Within PBEsol on r²SCAN+rVV10 geometries, a shorted capacitor of polar (Pca21) Hf0.5Zr0.5O2 (001) between Mo(110) electrodes (8 cation planes thick, ordered alloy, bcc Mo strained to fit the film, abrupt single-domain model, polarization counted from cubic fluorite, with 1/2 O added and 1/2 H added for each outermost cation at its top interface, at the top electrode) (remark: the same calculation in r2SCAN+rVV10 missed its lab check; includes any change in the interface's bonding) is found to have a change in electron Schottky barrier height on polarization reversal (P away from minus toward the electrode) of 0.27 eV.
An O atom (bonded to 1 Si at 1.59 Å and 1 Zr at 2.07 Å with an angle of 127°; 0.5 Å into the amorphous ZrO2 from the interface) in a stack of a-ZrO2/a-SiO2 stack was studied in HSE06 ΔSCF (remark: atoms' shifts narrowly missed their lab check; one small model of the interface), where its O 1s binding energy shift relative to the average inside the amorphous ZrO2 equals 0.27 eV.
Within r²SCAN ΔSCF on r²SCAN+rVV10 geometries, a Si atom (in Cl2HSi; bonded to H and 2 Cl, and to O of the surface) of reacted SiHCl3 (split into Cl2HSi (on O and Zn) and Cl (on Ga)) on bare amorphous InGaZnO4 (coverage 0.86 per nm²) (remark: not checked against measurements; one small patch, and a learned potential made the glass; other products may be lower) is found to have a Si 2p3/2 core-level binding energy shift ΔE_B referenced to Si coordinated by H and 3 Cl in the free SiHCl3 molecule of -0.89 eV, an initial-state part of the Si 2p3/2 shift (relative to Si bonded to H and 3 Cl in gaseous SiHCl3) of 0.04 eV and a final-state (screening) part of the Si 2p3/2 shift (relative to Si bonded to H and 3 Cl in gaseous SiHCl3) of -0.93 eV.
Within HSE06 ΔSCF on r²SCAN+rVV10 geometries, a Si atom (in C5H13O2Si; bonded to 2 O and C, and to 2 O of the surface) of the adsorbed product of the step O-H* + Si(nPr)(OMe)3 → O-Si(nPr)(OMe)2* + MeOH on (-111)-oriented monoclinic HfO2 after surface hydroxylation (2.3 × 10¹⁴ terminal and 2.3 × 10¹⁴ bridging OH groups/cm²) (surface coverage 0.76 nm⁻²) (remark: its lab check passed, but had no case like this; the product may have lower forms) is found to have a Si 2p3/2 binding energy (referenced to the vacuum level of the adsorbate-free surface, calibrated to one measured line) of 106.85 eV.
Within rev-vdW-DF2, HfCl4 adsorbed on TiN(111), with a full layer of NH in the places of the next N (coverage 1.08 per nm², intact) (remark: not checked against measurements; an idealized termination) is found to have an adsorption energy, defined as E(adsorbate/surface) − E(surface) − E(free adsorbate) of -1.31 eV.
Cobalt on the nitrogen site in Nb2N (P-31m) (lowest-energy inequivalent site, rich limits bounded by the elemental phases or spontaneous vacancy formation, competing compounds not considered) was studied in RPBE on r²SCAN geometries (remark: not checked against measurements), where its dissolution energy of Co from bulk Co (Nb-rich) equals 2.41 eV and its dissolution energy of Co from bulk Co (N-rich) equals 4.84 eV.
Within harmonic transition-state theory on optB88-vdW//rev-vdW-DF2, CH3N(CH)N* → CH3NN* + CH* on Pt(111) (remark: the same calculation in rev-vdW-DF2 missed its lab check on barriers) is found to have a log10(k_f/s⁻¹) at 200 °C of 6.5, a log10(k_f/s⁻¹) at 300 °C of 7.9, a log10(k_f/s⁻¹) at 400 °C of 8.8 and a log10 of the reverse rate coefficient in s⁻¹ per surface site at 300 °C, for unit coverages of the reacting species of 0.1.
the reaction SiH4* + Br* → SiH3* + HBr* on Si-terminated ZrSi2(021) (axes c < a < b) was studied in optB88-vdW//rev-vdW-DF2 (remark: not checked against measurements), where its ΔE_rxn (species adsorbed separately) equals 0.74 eV.
CCHCHCCHCHCHCO* → CHCHCHCCHCHC* + CO* on Rh(211) was studied in RPBE//rev-vdW-DF2 (remark: not checked against measurements), where its ΔE_rxn (species adsorbed separately) equals -1.25 eV.
An F atom (bonded to S; one of 6 alike) of gaseous sulfur hexafluoride (SF6) (free molecule) was studied in PBEsol ΔSCF on r²SCAN+rVV10 geometries, where its F 1s CEBE (vs. vacuum, calibrated to one measured line) equals 694.80 eV and its F 1s binding energy shift relative to F bonded to H in gas-phase HF equals 0.49 eV.
Within a mean-field microkinetic model on r²SCAN+rVV10//rev-vdW-DF2 (worse than guessing on published processes), thermal ALD of PtSi on Si-terminated PtSi(011) (axes b < a < c) from Pt(CH3)2(cod), then SiH4 (doses: 10 Pa for 2 s then 100 Pa for 10 s, with 5 s purges, cod: 1,5-cyclooctadiene) (remark: this model missed its lab check; growth from the precursor alone may be false; the model has no sink for the precursor's carbon, so any that stays limits growth; saturation is unsure, as dense layers rebuild the surface; no growth of PtSi, with solid C favoured; that may be false, as this functional puts deposition too far uphill) is found to have a net Pt GPC at 300 °C of 0.00 atoms/nm², a net Si GPC at 300 °C of 0.00 atoms/nm², a net Pt GPC at 400 °C of 0.00 atoms/nm² and a net Si GPC at 400 °C of 0.00 atoms/nm².
A vacancy of Al in alpha-Al2O3 (R-3c) (in its lowest form at each charge) was studied in HSEsol (remark: the supercell may bias an open shell's anisotropy; not checked against measurements), where its slope of defect formation energy vs. (001) biaxial tensile strain, charge state -1, Fermi level at VBM equals -146 meV/%, its dE_f/dε for uniaxial stress ∥ [100] (ε > 0 in tension, q = -1, E_F = E_VBM, min. over orientations) equals -64 meV/% and its formation energy change per unit tensile strain under [100] uniaxial stress, highest value over orientations, q = -1, E_F at the valence band maximum equals -37 meV/%.
Within r²SCAN, the F_O defect in a-In-Ga-Zn-O with a cation ratio of In:Ga:Zn = 1:3:2 (charge +1, as a fluoride ion, with F bonded to Ga at 1.92 Å, Ga at 2.14 Å, In at 2.62 Å) (remark: a learned potential made the glass) is found to have a highest harmonic vibrational frequency of the defect atoms (host fixed) of 423 cm-1 and a net Bader charge of that fluorine atom of -0.82 e.
the Rh(OH)2⁺ + OH + 2e⁻ channel in electron ionization of gas-phase Rh(OH)3 was studied in ωB97M-V//ωB97X-D3(BJ) (remark: not checked against measurements; a ground state's spin is unsure), where its 0 K thermochemical threshold energy equals 11.69 eV.
The reaction O-BCl2* + H2O + H2O → O-BCl(OH)* + HCl + H2O (co-reactant's ligand exchange; following O-H* + BCl3 → O-BCl2* + HCl; the grafted B is bonded to one O of the surface) on α-cristobalite SiO2(101) with 4.9 single silanols per nm² (1.63 nm² cell) was studied in RPBE//r²SCAN+rVV10 (remark: r2SCAN+rVV10 missed its lab check on barriers), where its activation energy with respect to the adsorbed reactant equals 0.20 eV, its apparent activation energy (TS relative to the separated reactants) equals -0.57 eV, its E_a,rev (from adsorbed products) equals 0.30 eV and its E_a,overall incl. desorption (largest energy increase from any state to a later one) equals 0.37 eV.
Within LAK on r²SCAN geometries, an O atom (bonded to 3 In; 3.22 Å from the defect) at interstitial H (charge +1; as a hydroxyl; nearest metals Ga at 2.3 Å, Ga at 2.3 Å, Zn at 2.7 Å, In at 2.8 Å and Zn at 3.0 Å) in a-InGaZnO (In:Ga:Zn = 2:1:2) (remark: such values missed their lab check; a learned potential made the glass; the sign means little, as η is near 1) is found to have a C_Q(¹⁷O) of 3.79 MHz.
Within r²SCAN, an O atom (bonded to 1 In, 1 Ga and 2 Zn; 3.36 Å from the defect) at interstitial H (charge +1; as a hydroxyl; nearest metals Zn at 2.2 Å, Zn at 2.4 Å, Zn at 2.5 Å, Ga at 2.5 Å and In at 2.7 Å) in amorphous In-Ga-Zn oxide (In:Ga:Zn = 1:1:2) (remark: such values missed their lab check; a learned potential made the glass) is found to have a C_Q(¹⁷O) of -2.73 MHz and an asymmetry parameter η of the electric field gradient tensor of 0.46.
an adlayer of OH on Si-terminated C49-TiSi2(021) (axes a < c < b) (1.36 nm² cell) was studied in optB88-vdW//rev-vdW-DF2 (remark: not checked against measurements; the surface itself rearranges; lies above a mixture of thinner and denser layers in rev-vdW-DF2), where its adsorbate formation energy averaged over the layer, 14.7 nm⁻², with chemical potentials set by H2O(g) and H2(g) equals -1.15 eV.
gaseous RhO(OH)2⁻ (singlet, anion of: dihydroxooxorhodium) was studied in ωB97M-V//ωB97X-D3(BJ) (remark: a ground state's spin is unsure), where its E(triplet) − E(singlet) equals 0.02 eV.
initially bare NiAl(110), after adsorbing 8.7 N per nm² (0.92 nm² cell) was studied in r²SCAN+rVV10 (remark: a rebuilt layer, which a real surface needn't reach; r2SCAN+rVV10's magnetism here may be an artefact; this coverage is unstable against its neighbours, or a lower structure was missed), where its broken back-bond count per simulation cell equals 21.
Within LDA, polar orthorhombic Hf0.5Zr0.5O2 (space group 29) with cation-site Y at 12.5% and compensating O vacancies on 3.12% of the O sublattice (film orientation (001), +2% biaxial strain, Hf14Zr14Y4O62 simulation cell, one quasi-random structure) (remark: not checked against measurements) is found to have a mean static dielectric constant at fixed strain of 25.6, an ε_zz^S (static, z along the film normal) of 28.2, a tr(ε_∞)/3 of 5.13, a static relative permittivity ε_r along the long axis a at constant strain of 21.6, a b-axis static k value at fixed strain of 26.9 and a clamped static relative permittivity along the polar axis c of 28.2.
rutile TiO2 with 2 Ti replaced by Al and 1 oxygen vacancy in a supercell of 16 formula units ((110) film with in-plane lattice fixed to SnO2, most favorable arrangement found, P1 symmetry, a ≤ b in the ideal rutile frame, one domain, fixed-cell response at 0 K) was studied in LDA (remark: the same calculation in r2SCAN+rVV10 missed its lab check; the rutile cell can't hold a distortion that may lower it; for one orientation of the dopants; the cell is polar, so this may be a frozen ferroelectric's response; r2SCAN+rVV10 missed a lab check of how strain shifts anatase's soft mode; undoped rutile TiO2 comes out much too soft), where its induced OOP polarization at 1 MV/cm (dielectrically softer sense) equals 3.13 μC cm⁻² and its volumetric energy storage density (ESD) at 1 MV/cm across the film thickness in the softer bias polarity equals 1.58 J/cm³.
the splitting of surface-bound CHCCHC into 2 surface-bound CHC fragments on ruthenium(0001) with a pre-existing oxygen coverage of 3.9 atoms per nm² (cell cross-section 1.02 nm^2) was studied in optB88-vdW//rev-vdW-DF2 (remark: not checked against measurements), where its ΔE_rxn (species adsorbed separately) equals 0.57 eV.
Within vdW-DF2, atomic F adsorbed on bare RuAl(110) (coverage 1.00 per nm²) (remark: the same calculation in r2SCAN+rVV10 missed its lab check) is found to have an adsorption energy, defined as E(adsorbate/surface) − E(surface) − E(free adsorbate) of -4.65 eV and a binding energy relative to ½ F2 (negative = more stable than ½ F2) of -3.74 eV.